Calculated properties

PBEsol ΔSCF on r²SCAN+rVV10 geometries run on clean (010) face of orthorhombic NiSi (Pnma, shortest axis b), Cl atom (bonded to Al, and to Si of the surface) of intact adsorbed AlCl3, 0.89 nm⁻² coverage (remark: not checked against measurements; the thin slab distorts; the surface is metastable, as it has a lower form) finished: Cl 2p3/2 CLS vs. Al-bonded Cl in gas-phase AlCl₃ (WF of the adsorbate-free surface added) = -2.22 eV
transition-state theory on rev-vdW-DF2//r²SCAN+rVV10 run on amorphous SiO₂ surface bearing 4.1 OH groups per nm², reaction O-[C8H11O2Si]* + Hf(NMe2)4 → O-Hf(NMe2)3* + [C8H11O2Si]NMe2 (Hf(NMe2)4 = tetrakis(dimethylamido)hafnium) at a full inhibitor layer of trimethoxy(phenyl)silane (bound by SiPh(OMe)3 + H* → SiC8H11O2* + CH4O; 2.1 per nm²), 1.45 nm² surface unit cell, gas-phase pressure of 10 Pa (remark: not checked against measurements; one patch of a glass that a learned potential made; the slab has a lower form; with estimated vibrations) finished: log10 of net reaction events per site per second at 150 °C, disregarding competing reactions = -19.5, log10 of net reaction events per site per second at 250 °C, disregarding competing reactions = -17.1, log10 of net reaction events per site per second at 350 °C, disregarding competing reactions = -15.5